Calculated properties

Task: estimate the HSE06 result for tetragonal barium strontium ruthenium selenide Ba2SrRuSe6 in I4/m.
Answer: largest atomic spin magnetic moment 0.042 μ_B

Task: estimate the r2SCAN+rVV10 result for monoclinic C10H24N2NiO6 in C2 (external pressure of 3 GPa).
Answer: largest atomic spin magnetic moment 1.676 μ_B

Measurements on unstrained NiTiO3 (R-3) find an ordered moment of 2.3 μB (for Ni, neutron diffraction).
Q: What does PBEsol+SOC give for ilmenite NiTiO3 (uniaxial [0001] strain of +2%)?
A: The largest atomic spin magnetic moment is 1.517 μ_B and the largest orbital moment magnitude on any atom is 0.149 μ_B.

Q: What does LDA give for monoclinic cadmium manganese sulfide CdMnS2 in Cm (under biaxial strain of -0.5% in the (100) plane)?
A: The largest atomic spin magnetic moment is 4.250 μ_B.

Q: What does r2SCANh give for BaMnAs2 in I4/mmm (at 1.5 GPa)?
A: The largest atomic spin magnetic moment is 3.834 μ_B.

Q: What does PBEsol give for CrO in P42/mmc (-2.4% biaxial strain in the (001) plane, other dimensions held)?
A: The largest atomic spin magnetic moment is 2.918 μ_B, the magnetocrystalline anisotropy K per atom (K > 0 for an easy axis) is -0.085 meV per atom, the magnetocrystalline anisotropy constant K (K > 0 for an easy axis) is -1.325 MJ/m³, the orbital moment m_orb of the most strongly magnetic element is -0.013 μ_B, the E_strained − E_unstrained is 10.63 meV per atom and the average in-plane stress (σxx + σyy)/2 (tensile > 0) is -6.374 GPa.

Task: estimate the revTPSS result for ZrVSi2O7 in C2 (spins ferromagnetic).
Answer: largest atomic spin magnetic moment 2.569 μ_B

Task: estimate the LDA+U+SOC result for orthorhombic UO2Br in Cmcm (uniaxial [100] strain of +2.4%).
Answer: largest atomic spin magnetic moment 0.302 μ_B and largest orbital moment magnitude on any atom 0.679 μ_B